DFT results

Formula, Functional, Remark, Static k value
amorphous Si63K30Al7 oxide, DFT (r2SCAN), a learned potential made the glass, 5.76
amorphous Si₀.₅₈Al₀.₃₃Ti₀.₀₉O₁.₈₄, DFT (r2SCAN), a learned potential made the glass, 5.49
amorphous Hf50Ti30Zr20 oxide, DFT (r2SCAN), a learned potential made the glass, 21.2
amorphous silicon oxynitride (SiO₀.₅₁₁N₀.₉₉₂), DFT (r2SCAN), a learned potential made the glass, 7.10
amorphous Se₀.₅Sb₀.₄₃Ag₀.₀₇, DFT (r2SCAN), a learned potential made the glass, 26.9
amorphous Si₀.₆B₀.₃₁Zn₀.₀₉O₁.₇₅, DFT (r2SCAN), a learned potential made the glass, 4.18
amorphous La60Ti25Zr10Ta5 oxide, DFT (r2SCAN), a learned potential made the glass, 23.8
amorphous S₀.₅Sb₀.₃₃Se₀.₁Ge₀.₀₇, DFT (r2SCAN), a learned potential made the glass, 18.1
amorphous Se₀.₇₃As₀.₂₂Sb₀.₀₅, DFT (r2SCAN), a learned potential made the glass, 12.7
amorphous Si50Ca29B21 oxide, DFT (r2SCAN), a learned potential made the glass, 6.25
amorphous Zn₀.₇₁W₀.₁₈In₀.₁₁O₁.₄₂, DFT (r2SCAN), a learned potential made the glass, 14.3
amorphous B₀.₄₃Al₀.₃₃Si₀.₂₄O₁.₆₂, DFT (r2SCAN), a learned potential made the glass, 5.01
amorphous Te₀.₄₅S₀.₃₅Si₀.₁₅Ge₀.₀₅, DFT (r2SCAN), a learned potential made the glass, 11.1
amorphous Sn₀.₅₂Si₀.₂₈W₀.₂O₂.₂, DFT (r2SCAN), a learned potential made the glass, 11.0
amorphous Hf60Ta31Al9 oxide, DFT (r2SCAN), a learned potential made the glass, 17.2
amorphous As₀.₅Se₀.₄₂P₀.₀₈, DFT (r2SCAN), a learned potential made the glass, 11.8
amorphous Si₀.₈₈K₀.₁₂O₁.₈₂, DFT (r2SCAN), a learned potential made the glass, 4.53
amorphous Si₀.₇₁B₀.₂₄Ti₀.₀₅O₁.₈₈, DFT (r2SCAN), a learned potential made the glass, 3.74
amorphous Zn₀.₆₉W₀.₁₉Ge₀.₁₂O₁.₅, DFT (r2SCAN), a learned potential made the glass, 12.0
amorphous La73Ta17Hf10 oxide, DFT (r2SCAN), a learned potential made the glass, 25.8
amorphous Sn₀.₆₁Zn₀.₂₇Hf₀.₁₂O₁.₇₃, DFT (r2SCAN), a learned potential made the glass, 15.4
amorphous Zn₀.₅Ga₀.₂₆Al₀.₂₄O₁.₂₅, DFT (r2SCAN), a learned potential made the glass, 11.7
amorphous Y40Al30Si30 oxide, DFT (r2SCAN), a learned potential made the glass, 10.9
"amorphous B-C-N-Si (21 at.% C, 16 at.% N and 6 at.% Si, balance B, ρ = 3.055 g/cm³)", DFT (r2SCAN), a learned potential made the glass, 17.5
amorphous Si₀.₉₄Ca₀.₀₆O₁.₉₄, DFT (r2SCAN), a learned potential made the glass, 4.52
amorphous Hf₀.₅₉Ti₀.₂₉Y₀.₁₂O₁.₉₄, DFT (r2SCAN), a learned potential made the glass, 20.8
amorphous Ta50Ti42Zr8 oxide, DFT (r2SCAN), a learned potential made the glass, 22.4
amorphous Ti₀.₈₇Bi₀.₁₃O₁.₉₄, DFT (r2SCAN), a learned potential made the glass, 33.8
amorphous Se₀.₆As₀.₂₅Te₀.₁₅, DFT (r2SCAN), a learned potential made the glass, 12.8
amorphous Hf58La42 oxide, DFT (r2SCAN), a learned potential made the glass, 22.7
amorphous Zn₀.₃₁Si₀.₂₉In₀.₂W₀.₂O₁.₇₉, DFT (r2SCAN), a learned potential made the glass, 8.93
amorphous B61Al39 oxide, DFT (r2SCAN), a learned potential made the glass, 5.09